Calculated properties

1. tetragonal ordered InP0.5As0.5 (#115), +2.25% shear deformation between [001] and [100]: DFT (PBEsol) E_strain 1.585 meV per atom, shear stress σs 0.848 GPa
2. trigonal ordered Mg0.5Cd0.5S0.5Se0.5 (#156), +2.4% (10-10) biaxial strain: PET-OMAD-S (machine-learned potential) E_strain 6.264 meV per atom, direction-averaged in-plane stress σip (positive for tension) 1.680 GPa
3. monoclinic ordered Na0.5Li0.5Ta0.5Nb0.5O3 (#5), -2% (100) biaxial strain: DFT (PBE) E_strain 5.342 meV per atom, direction-averaged in-plane stress σip (positive for tension) -2.969 GPa
4. Au2Pb (Fd-3m), +1.2% biaxial strain in the (110) plane: r2SCAN meta-GGA E_strain 2.086 meV per atom, direction-averaged in-plane stress σip (positive for tension) 1.298 GPa
5. Sr2CuWO6 (I4/m), +3% uniaxial strain along [100]: SevenNet-0 (machine-learned potential) E_strain 4.542 meV per atom, uniaxial stress (tension positive) 3.593 GPa
6. cubic Ba2Si (#225), +1.5% (001) biaxial strain, out-of-plane dimension fixed: CHGNet 0.3.0+D3(BJ) (machine-learned potential) E_strain 4.181 meV per atom, direction-averaged in-plane stress σip (positive for tension) 0.996 GPa
7. Ge4ScBi3Te10 (Pm), +1.5% biaxial strain in the (001) plane, other dimensions held: PET-OMAD-S (machine-learned potential) E_strain 4.230 meV per atom, direction-averaged in-plane stress σip (positive for tension) 1.386 GPa
8. tetragonal La2ScAlO6 (#87), +3% (001) biaxial strain: MACE-MPA-0 (machine-learned potential) E_strain 18.60 meV per atom, direction-averaged in-plane stress σip (positive for tension) 7.651 GPa
9. monoclinic ordered Zr0.25Ti1.75N (#8), +2% (001) biaxial strain: GFN1-xTB (tight binding) (remark: doubtful: this method may have relaxed the cell to another structure than the given one) E_strain 56.57 meV per atom, direction-averaged in-plane stress σip (positive for tension) -10.19 GPa
10. monoclinic ordered Zr0.5Ti0.5O2 (#13), -1% (010) biaxial strain: HSE06 hybrid DFT (remark: doubtful: it includes the strain energy of another functional's geometry) E_strain 1.539 meV per atom
11. V2CO (R-3m), -1.5% biaxial strain in the (0001) plane: SevenNet-l3i5 (machine-learned potential) E_strain 4.085 meV per atom, direction-averaged in-plane stress σip (positive for tension) -4.640 GPa
12. rhombohedral TiHfCN (#160), +1.2% uniaxial strain parallel to [0001]: MACE-MPA-0 (machine-learned potential) E_strain 1.936 meV per atom, uniaxial stress (tension positive) 4.682 GPa
13. Ta2Nb3N5 (P-6m2), +0.8% biaxial strain in the (0001) plane: DFT (PBEsol) E_strain 3.172 meV per atom, direction-averaged in-plane stress σip (positive for tension) 6.135 GPa
14. TiSiO4 (Cmmm), +4.5% uniaxial strain along [001], other dimensions held: SevenNet-l3i5 (machine-learned potential) E_strain 26.68 meV per atom, uniaxial stress (tension positive) 19.69 GPa
15. CdHgZn6S8 (P3m1), +2.25% shear strain between [11-20] and [1-100]: PET-OMAD-S (machine-learned potential) E_strain 0.843 meV per atom, shear stress σs 0.587 GPa
16. hexagonal Ba2AgAuBi2 (#187), -2% uniaxial strain parallel to [0001]: DFT-LDA E_strain 1.842 meV per atom, uniaxial stress (tension positive) -0.854 GPa